Relaxed structures from a DFT study of these cases:
- an O dangling bond (backed by two Al) with added H near the interface of amorphous Al2O3 on monolayer WSe2
- an O dangling bond (backed by two Al) near the interface of amorphous Al2O3 on monolayer WSe2

They can include metastable forms and reference structures, such as a clean host or a free molecule. Learned potentials proposed many of the starting structures, and made any amorphous part.

A periodic cell (Al64H8O100Se32W16), relaxed in HSE06+D3(BJ):
220
Lattice="13.1978 0 0 0 11.4296 0 0 0 19.3007" pbc="T T T"
Se 0.719 0.891 1.642
Se 4.008 0.903 1.598
Se 7.32 0.911 1.605
Se 10.613 0.911 1.641
Se 2.353 3.747 1.612
Se 5.665 3.745 1.612
Se 8.958 3.767 1.65
Se 0.696 6.609 1.626
Se 4.012 6.589 1.577
Se 7.325 6.596 1.596
Se 2.351 9.472 1.585
Se 5.662 9.474 1.571
Se 8.971 9.476 1.6
Se 12.253 9.484 1.616
Se 12.246 3.787 1.681
Se 10.611 6.63 1.654
W 4.011 8.504 3.215
W 7.304 8.513 3.23
W 5.661 11.377 3.242
W 0.721 2.808 3.292
W 4.007 2.802 3.265
W 7.309 2.802 3.28
W 10.6 2.81 3.305
W 2.372 5.653 3.254
W 5.663 5.659 3.251
W 8.957 5.669 3.29
W 12.253 5.679 3.311
W 0.713 8.528 3.257
W 10.61 8.533 3.281
W 2.377 11.368 3.259
W 8.951 11.373 3.267
W 12.264 11.376 3.286
Se 0.734 0.891 4.918
Se 4.023 0.892 4.911
Se 7.296 0.888 4.918
Se 10.595 0.887 4.933
Se 2.373 3.762 4.934
Se 5.652 3.761 4.919
Se 8.943 3.76 4.95
Se 0.738 6.623 4.91
Se 4.018 6.615 4.891
Se 7.292 6.63 4.911
Se 10.598 6.64 4.949
Se 2.39 9.45 4.887
Se 5.642 9.459 4.87
Se 8.927 9.459 4.897
Se 12.27 9.474 4.928
Se 12.264 3.76 4.955
H 1.383 7.456 7.046
H 1.705 11.147 7.125
H 9.531 6.237 7.447
O 12.333 0.599 7.697
H 7.43 8.507 7.755
O 6.951 9.347 7.811
O 9.7 10.277 7.78
O 1.471 10.538 7.829
O 1.389 2.235 7.926
O 9.441 5.43 7.95
O 1.315 7.598 8.001
Al 10.62 0.404 8.065
O 4.207 7.494 8.118
O 9.094 1.137 8.234
O 6.853 6.111 8.151
O 6.608 0.446 8.324
O 7.056 3.381 8.327
O 12.008 6.026 8.35
O 4.274 1.928 8.401
O 11.658 3.254 8.362
O 12.129 8.977 8.362
Al 8.023 10.883 8.383
Al 12.96 2.181 8.466
O 4.378 4.722 8.531
Al 5.301 8.924 8.498
O 4.215 10.297 8.611
Al 12.995 10.57 8.601
Al 5.362 3.288 8.706
Al 12.857 7.397 8.743
Al 10.909 4.752 8.84
Al 7.927 4.95 8.824
Al 5.349 6.294 8.897
Al 5.043 0.408 8.988
Al 2.601 2.009 9.079
Al 8.245 2.331 9.116
Al 2.72 7.318 9.05
Al 10.562 9.45 9.067
Al 2.439 10.277 9.368
O 9.297 3.699 9.546
O 11.346 11.031 9.654
O 5.907 8.002 9.829
O 2.302 5.838 9.876
O 9.762 8.206 9.899
O 2.696 0.474 10.016
O 0.716 10.08 10.034
O 8.357 10.467 10.114
O 13.139 1.727 10.233
Al 3.592 4.598 10.194
O 2.872 8.667 10.209
O 2.458 3.178 10.429
O 5.263 3.366 10.528
O 0.108 7.411 10.486
O 7.721 1.722 10.649
O 4.902 5.897 10.649
O 5.083 0.612 10.731
O 7.579 5.004 10.667
O 10.626 5.494 10.662
Al 0.996 5.958 11.131
Al 8.521 8.947 11.13
Al 11.939 0.711 11.153
Al 9.214 4.427 11.245
O 0.044 4.439 11.268
Al 10.678 7.24 11.295
Al 13.168 9.196 11.383
Al 8.544 0.266 11.45
Al 6.131 1.788 11.544
Al 0.89 2.779 11.5
Al 5.733 7.64 11.501
Al 6.001 4.726 11.582
Al 3.504 0.594 11.66
O 10.223 0.912 11.659
O 11.45 8.838 11.721
O 9.064 7.436 11.983
Al 2.981 8.662 11.998
O 6.889 8.903 12.02
O 10.419 3.46 12.164
Al 11.707 4.702 12.176
O 12.619 10.818 12.242
O 3.59 10.345 12.398
O 1.853 0.99 12.537
O 2 6.181 12.496
O 1.301 8.85 12.545
O 9.061 10.072 12.491
O 7.046 0.41 12.552
O 12.536 1.827 12.644
O 6.58 3.261 12.634
O 6.418 6.337 12.635
O 4.363 7.775 12.624
O 11.65 6.452 12.661
O 4.288 1.867 12.793
O 4.501 4.744 13.014
O 1.778 3.435 13.059
O 8.714 5.085 13.117
Al 10.819 9.986 13.072
Al 10.577 1.906 13.219
Al 8.075 6.725 13.155
Al 0.304 0.491 13.467
Al 7.356 9.637 13.598
Al 2.623 5.084 13.71
O 8.714 2.184 13.774
O 12.207 4.265 13.828
Al 4.981 6.443 13.792
Al 2.723 1.946 13.879
Al 5.179 3.191 13.901
Al 7.923 3.742 13.868
O 10.796 0.065 14.044
Al 7.494 0.984 14.134
Al 3.937 10.373 14.125
Al 11.796 7.057 14.286
O 7.878 8.017 14.342
Al 1.172 8.961 14.28
Al 0.473 3.535 14.367
O 10.966 8.676 14.374
O 5.566 9.954 14.606
O 0.487 10.537 14.693
O 0.927 1.847 14.844
O 6.54 4.289 14.841
O 3.558 6.172 14.824
O 2.872 9.094 14.828
O 7.914 10.856 14.782
O 3.317 0.45 14.852
O 6.128 1.793 14.914
O 3.65 3.189 14.938
O 0.203 7.637 14.931
O 10.973 2.305 14.977
O 1.401 4.888 15.029
Al 11.206 4.047 15.319
O 5.838 6.934 15.433
O 11.098 5.934 15.473
Al 10.63 0.634 15.722
O 9.416 4.168 15.921
Al 7.558 7.628 16.077
Al 10.56 8.933 16.113
O 12.805 3.594 16.24
Al 4.398 6.422 16.329
O 8.957 1.188 16.402
Al 5.763 10.147 16.379
O 12.238 0.501 16.524
Al 6.623 4.691 16.537
O 9.406 7.694 16.514
O 9.919 10.463 16.53
Al 0.193 10.562 16.515
Al 8.231 10.901 16.53
Al 3.206 0.52 16.619
Al 0.261 1.834 16.637
Al 3.029 8.958 16.641
Al 6.079 1.759 16.684
Al 3.624 3.482 16.696
Al 0.891 4.807 16.703
Al 9.65 5.922 16.662
Al 0.185 7.799 16.751
O 7.171 9.21 16.806
O 7.764 5.97 16.857
O 12.152 9.061 16.874
O 4.064 10.387 16.94
Al 8.967 2.811 17.002
O 4.853 4.789 16.975
O 1.342 9.163 16.981
O 6.592 0.146 17.068
O 1.503 0.497 17.059
O 4.328 1.868 17.14
O 7.153 3.096 17.235
O 3.749 7.605 17.334
O 2.048 3.655 17.353
O 0.379 6.265 17.449
O 10.22 2.852 18.219
O 10.466 5.471 18.153
H 11.368 5.792 18.221
H 11.785 2.349 18.345
O 12.775 2.146 18.386
H 10.399 3.808 18.389
H 13.178 2.834 18.927
